DFT results

r²SCAN+U shifted to the HSE06 gap predicts that Pb3V4O3F19 (Cc) has a n (λ = 589 nm, E nearly ⊥ ab) of 1.75, a n(589 nm) at 9° from the a axis of 1.77 and a refractive index nb at 589 nm of 1.77.